DFT results

formula; symmetry; theory; remark; result
monoclinic Ag₂CuO₄V; Cc, no. 9; r2SCAN meta-GGA; -; B0 76 GPa
rhombohedral Al₃₁Ir₃₂Zn; R3m, no. 160; r2SCAN meta-GGA; -; magnetic moment per atom 0.00 μB per atom
In2Ga13RhO24; P1; r2SCANh; -; computed energy gap 2.24 eV
monoclinic AgAu₂NaO₆Ti₂; C2, no. 5; r2SCAN meta-GGA; -; enthalpy of formation -1.98 eV per atom
triclinic Be₁₅In₂Mg₇Te₂₄; P1, no. 1; HSEsol; -; computed energy gap 0.96 eV
cubic In₆IrLi₅Pd₄(110) slab; F4̄3m, no. 216; r2SCAN meta-GGA; on (110), C next to Li, H to Ir; DFT-r2SCAN energy of side-by-side CH₄ dissociation products 0.64 eV
tetragonal In₂K₂Ru₈Sn₅Ta₃; P4̄m2, no. 115; r2SCAN+rVV10; -; "weighted surface energy of the Wulff shape 0.29 J/m^2; proportion of the equilibrium particle surface occupied by the dominant facet type 85 %; flatness of the equilibrium crystal shape 11.51; elongation of the equilibrium morphology 1; particle sphericity from the Wulff construction 0.41"
Ba2Be2HfO6; R-3m; r2SCAN meta-GGA; -; "D_calc 6.41 g/cm^3; energy above the convex hull of competing phases 34 meV atom⁻¹; E_coh 6.42 eV per atom"